Calculated properties

Crystal & Space group & Theory & Remark & Result \\
\hline
LaHoH2I4 & P-6m2 & r²SCAN+rVV10 & 4f levels left out & ΔE_hull 17 meV atom⁻¹; density 6.04 g/cc; E_form (SOC) -1.418 eV/atom \\
Pr2Re3B6 & C2/c & r2SCAN meta-GGA & - & average QTAIM charge of Pr 1.51 e; average QTAIM charge of Re 0.17 e; average QTAIM charge of B -0.59 e \\
Ir2Ta5Ti & P-4m2 & r2SCAN meta-GGA & - & bare conduction-electron plasma energy Ep 3.88 eV; lowest of the three principal unscreened plasma energies 3.78 eV; energy of the lowest-lying plasmon 23.29 eV; αs (opaque sample) 37 %; visible light transmittance of a 10 nm film 11 %; width of the photon-energy range with hyperbolic dispersion 0.00 eV \\
Rh2Ni & Immm & r2SCAN meta-GGA & - & magnetic moment 0.6 μ_B/atom \\
YBiCu2O2Se2 & P4mm & r²SCAN with spin–orbit coupling & - & spin splitting of the valence band 0.00 meV; spin-splitting energy ΔE (CB) 42 meV; conduction band spin splitting parameter αc 0.90 eV Å \\
Ag2PtMg8 & C2/m & r2SCAN meta-GGA & - & orbital-resolved DOS at EF for Pt 5d (eV⁻¹ per Pt atom) 0.16; orbital-resolved DOS at EF for Ag 4d (eV⁻¹ per Ag atom) 0.021 \\
C10H12Br4CoN2 & P-1 & r²SCAN+rVV10 & - & average QTAIM charge of N -1.35 e; average QTAIM charge of H 0.19 e; average QTAIM charge of Co 1.01 e; average QTAIM charge of C 0.20 e; average QTAIM charge of Br -0.65 e \\
LaCm(PO4)2 & I-4m2 & r2SCAN meta-GGA & - & nearest-neighbour P–O distance 1.54 Å; Cm–O nearest-neighbor distance 2.43 Å; nearest-neighbour La–O distance 2.45 Å \\
AgIn8Ga2 & Immm & r2SCAN meta-GGA & - & imaginary part of the dielectric constant due to interband transitions at 3 eV 5.0; imaginary part of the dielectric constant due to interband transitions at 5 eV 1.3 \\
Rh5NiMn2B2 & P4/mbm & r2SCAN meta-GGA & - & magnitude of CQ(Ni) 7.81 MHz; highest-frequency Ni NQR line 3.92 MHz; boron electric field gradient (Vzz) 0.41 ×10²¹ V/m²; asymmetry parameter η of the B EFG tensor 0.34; magnitude of CQ(B) 0.399 MHz; highest-frequency B NQR line 0.204 MHz \\
In & Fddd & r2SCAN meta-GGA & - & first-neighbor distance r(In–In) 3.22 Å \\
LuScO2 & R-3m & r2SCAN meta-GGA & - & per-atom electron population of the occupied Lu(5d) states 1.3; occupied Lu 5d band centre relative to EF -5.83 eV; per-atom electron population of the occupied Lu(4f) states 14; occupied Lu 4f band centre relative to EF -5.20 eV; per-atom electron population of the occupied Sc(3d) states 1.5; occupied Sc 3d band centre relative to EF -2.46 eV \\
Mo2VTi & F-43m & r2SCAN meta-GGA & - & electronic DOS at the Fermi energy 0.88 per eV per atom \\
InCuI2Br2 & P1 & r²SCAN+rVV10 & - & nearest-neighbour Cu–Br distance 2.46 Å; nearest-neighbour In–Br distance 2.56 Å; nearest-neighbour Cu–I distance 2.57 Å \\
C10H14B2CdCl4N2O4 & P-1 & r²SCAN+rVV10 & - & mean Bader atomic volume of chlorine 30.4 Å3 \\
TiLaCaO4 & Aem2 & r²SCAN+U & - & ΔE_hull 77 meV atom⁻¹; density 5.11 g/cc \\